Computed values

Task: estimate the r2SCAN+rVV10 result for the band of the antisymmetric deformation of CH3 bonded to Si (6 modes per cell) at the reacting site after the step SiMe3Cl → SiMe3* + Cl* on bare monoclinic HfO2(-111) (1.3 nm² cell) (remark: not checked against measurements; the product may have lower forms).
Answer: infrared intensity per cell for polarization perpendicular to the surface 4.9 km/mol